Simulation summary

OFR2 predicts that the point defect Au_Ru in monoclinic RuIr2Cu2Al4 (space group C2) (site fraction 1/4) (remark: doubtful: it includes the strain energy of another functional's geometry) has a substitution energy of 0.12 eV.
HSE gives Zn substituting for Au in LaYAuSi3 (space group Fmmm) (1 in 4) a substitution energy of 1.02 eV.
N12 predicts that the point defect Hf_V in tetragonal TaVPt6 (space group P4/mmm) (site fraction 1/4) (remark: doubtful: it includes the strain energy of another functional's geometry) has a substitution energy of -2.50 eV.
PET-OMAD-S (machine-learned potential) gives the point defect In_Al (next to 1 C and 3 N) in rhombohedral Al6C3N2 (space group R-3m) (site fraction 1/18) a substitution energy of 2.27 eV.
MACE-MPA-0 (machine-learned potential) gives Au substituting for Rh (site 2 of 3) in Sr2MgRh4As3 (space group C222) (1 in 12) a substitution energy of 1.03 eV.
PET-OMat-S (machine-learned potential) predicts that a vanadium-for-aluminum substitution in cubic aluminum antimonide (space group F-43m) (site fraction 1/16) has a substitution energy of 1.71 eV.
r²SCAN gives Cd substituting for Ga in Co5Ni2Ga (space group Amm2) (1 in 4) a substitution energy of 1.88 eV.
HSE gives the point defect Pt_Li in hexagonal RbLiCrO4 (space group P63) (site fraction 1/6) (remark: doubtful: it includes the strain energy of another functional's geometry) a substitution energy of 4.43 eV.
GGA-PBEsol gives the point defect As_Ge (6-fold site) in monoclinic CuMn2Ge2 (space group P2/c) (site fraction 1/12) a substitution energy of 0.03 eV.
r²SCAN predicts that V substituting for Ir in B2 IrAl (space group Pm-3m) (1 in 16) has a substitution energy of 0.92 eV.
PET-OMat-S (machine-learned potential) predicts that the point defect Cd_Ag (site 2 of 2) in monoclinic PtAgO2 (space group P2/m) (site fraction 1/6) has a substitution energy of -0.74 eV.
r2SCAN+rVV10 gives the point defect Te_Sb (next to 1 Al and 3 In) in rhombohedral InAlAsSb (space group R3m) (site fraction 1/8) (remark: doubtful) a substitution energy of 0.12 eV.
r2SCAN+rVV10 predicts that V substituting for Sc (site 1 of 2) in Y3ScO6 (space group R-3) (1 in 4) has a substitution energy of 2.99 eV.
r²SCAN predicts that the point defect P_Ge (next to 4 Ge) in orthorhombic ordered Ge0.75Si0.25 (space group Pmm2) (site fraction 1/24) has a substitution energy of 0.55 eV.
HSE gives the point defect Sb_Nb in tetragonal TiNbCN (space group I41md) (site fraction 1/8) a substitution energy of 6.77 eV.
r2SCAN+SOC predicts that the point defect Zn_Hg (next to 2 Se and 2 Te) in orthorhombic Hg3SeTe2 (space group Imm2) (site fraction 1/15) (remark: doubtful: it includes the strain energy of another functional's geometry) has a substitution energy of -0.72 eV.
r2SCAN+SOC predicts that Te substituting for P in rock-salt ScP (space group Fm-3m) (1 in 27) (remark: doubtful: it includes the strain energy of another functional's geometry) has a substitution energy of 0.53 eV.
r2SCAN+rVV10 gives S substituting for P (site 3 of 6) in In3Ga4P6As (space group Imm2) (1 in 12) a substitution energy of 0.46 eV.
HSE predicts that Zr substituting for Sc (6-fold site) in Sc2CoSiGe (space group C2/m) (1 in 12) has a substitution energy of -0.02 eV.
r2SCAN+SOC predicts that the point defect Sn_Nb (site 1 of 2) in hexagonal CoNb3S6 (space group P6322) (site fraction 1/12) (remark: doubtful: it includes the strain energy of another functional's geometry) has a substitution energy of 5.19 eV.
GGA-PBEsol predicts that Sn substituting for Pd (site 1 of 2) in D022 NbPd3 (space group I4/mmm) (1 in 27) has a substitution energy of 0.11 eV.
GGA-PBEsol predicts that the point defect Zr_La (15-fold site) in orthorhombic La3AlO (space group Cmcm) (site fraction 1/18) has a substitution energy of 0.29 eV.
r²SCAN gives the point defect Cu_Pd (site 1 of 3) in tetragonal Sr2Pd4ZnP3 (space group P-4m2) (site fraction 1/16) a substitution energy of 0.56 eV.
r²SCAN gives the point defect Sc_Ti in triclinic TiNb4WC4 (space group P-1) (site fraction 1/4) a substitution energy of 0.21 eV.
r²SCAN gives the point defect Pt_Pd (site 6 of 7) in triclinic Pd13B2 (space group P-1) (site fraction 1/26) a substitution energy of 0.01 eV.
PET-OMAD-S (machine-learned potential) gives the point defect Cd_In in tetragonal LaPdIn4Ga2 (space group P4/mmm) (site fraction 1/16) a substitution energy of -0.10 eV.
r²SCAN predicts that the point defect Sb_Ge in rhombohedral LaYGeSe (space group R3m) (site fraction 1/7) has a substitution energy of -0.93 eV.
OFR2 predicts that the point defect Ga_Cu in fcc copper (site fraction 1/27) (remark: doubtful: it includes the strain energy of another functional's geometry) has a substitution energy of -0.48 eV.
LDA gives the point defect Nb_Ta in tetragonal Ta2Co (space group I4/mcm) (site fraction 1/16) (remark: doubtful: it includes the strain energy of another functional's geometry) a substitution energy of 0.13 eV.
r2SCAN+rVV10 predicts that Se substituting for Te (site 1 of 4) in TiMoTe4 (space group P-3m1) (1 in 24) has a substitution energy of -0.77 eV.
HSE gives Sr substituting for Ca in CaIrAl4Si2 (space group P4/mmm) (1 in 4) a substitution energy of -0.13 eV.
r2SCAN+D3(BJ) predicts that S substituting for O (site 4 of 4) in MgTi2O4 (space group R3m) (1 in 16) (remark: doubtful: it includes the strain energy of another functional's geometry) has a substitution energy of 3.97 eV.